With r2SCAN, we obtain for an In atom (bonded to 6 O; 2.31 Å from the defect) at an O vacancy (charge +2; the missing O was bonded to 1 In and 2 Ga; nearest metals Ga at 1.9 Å, Ga at 2.2 Å, In at 2.3 Å, Zn at 2.8 Å and Zn at 2.9 Å) in non-crystalline InGaZnO4 (remark: such values missed their lab check, which had only other elements; a learned potential made the glass) a QCC C_Q for In-115 of -187 MHz and a η (EFG) of 0.83.